DFT results

1. Cu2Pd3Sc2 [No. 12]: DFT-r2SCAN calculated E_gap 0.00 eV
2. Cl2I4PtRb2 [No. 12]: r²SCAN+rVV10 electric field gradient Vzz at Rb -1.32 ×10²¹ V/m², asymmetry parameter of the electric field gradient at Rb 0.51, Rb quadrupolar coupling constant CQ (absolute value) 4.28 MHz, highest ν_NQR(Rb) 2.23 MHz, electric field gradient Vzz at I 81.1 ×10²¹ V/m², asymmetry parameter of the electric field gradient at I 0.03
3. Au4Ca4Sr3 [No. 71]: DFT-r2SCAN reflectivity (450 nm) 63 %, reflectivity (550 nm) 70 %, reflectivity (633 nm) 71 %, reflectivity (650 nm) 71 %
4. AgPSe2 [No. 19]: r²SCAN+rVV10 formation energy relative to the convex hull 117 meV/atom, cohesive energy (E_coh) 3.05 eV per atom, volumetric mass density 4.83 g cm⁻³
5. Ca2Ni3O8 [No. 12]: r²SCAN + spin-orbit coupling hole-band spin splitting 0.00 meV, VB spin-splitting coefficient α 0.00 eV Å, conduction-band spin splitting 0.00 meV, linear spin-splitting coefficient of the conduction band 0.00 eV Å
6. B2O4V [No. 15]: r²SCAN+U elastic modulus c11 359 GPa, elastic modulus c12 123 GPa, elastic modulus c13 95.7 GPa, elastic modulus c22 329 GPa, elastic modulus c23 142 GPa, elastic modulus c33 422 GPa
7. PdSe6Ti3 [No. 148]: DFT-r2SCAN elastic modulus c11 126 GPa, elastic modulus c12 36.5 GPa, elastic modulus c13 33.5 GPa, elastic modulus c33 88.7 GPa, elastic modulus c44 21.3 GPa, elastic modulus c14 -0.4 GPa
8. AcCsO4Ti [No. 11]: r²SCAN + spin-orbit coupling hole-band spin splitting 0.00 meV, VB spin-splitting coefficient α 0.00 eV Å, conduction-band spin splitting 0.00 meV, linear spin-splitting coefficient of the conduction band 0.00 eV Å
9. C16H16N2O4S [P21]: r²SCAN+rVV10 shifted to the HSE06 gap index of refraction at 589 nm for light polarized 39° from the c-axis 1.73, nb(589 nm) 1.95, refractive index at 589 nm in a direction 33° from the a axis 1.98
10. LuO4V [No. 125]: DFT-r2SCAN conduction-band effective mass 1.80 m0
11. Co3CuMg2O8 [No. 160]: r²SCAN+U elastic modulus c11 335 GPa, elastic modulus c12 143 GPa, elastic modulus c13 119 GPa, elastic modulus c33 313 GPa, elastic modulus c44 43.9 GPa, elastic modulus c14 21.8 GPa
12. CScTeY [No. 187]: DFT-r2SCAN absorption cross section per unit volume of a small sphere in water from 400 to 700 nm 13 μm²/μm³, absorption cross section per unit volume of a small sphere in water from 700 to 1350 nm 3.8 μm²/μm³
13. AsHfSi [No. 129]: DFT-r2SCAN intraband plasma frequency 5.26 eV, RMS Fermi velocity 8.10 ×10⁵ m/s, electrical resistivity times electron MFP 15.0 ×10⁻¹⁶ Ω m², ωp,min 2.69 eV, maximum Drude plasma frequency 6.15 eV, ρ × λ (best axis) 11.1 ×10⁻¹⁶ Ω m²
14. HSiTa2 [No. 140]: DFT-r2SCAN unscreened Drude plasma energy 4.61 eV, minimum unscreened plasma energy over polarizations 4.16 eV, energy of the lowest plasmon mode 21.59 eV, αs (opaque sample) 45 %, fraction of daylight transmitted by a 10-nm-thick film 22 %, width of the hyperbolic region 0.00 eV
15. Ba2LaO6Sb [No. 201]: DFT-r2SCAN conduction-band effective mass 0.58 m0
16. Ag2F4Hg [No. 74]: DFT-r2SCAN minimum mercury–fluorine bond distance d_min 2.21 Å, minimum silver–fluorine bond distance d_min 2.31 Å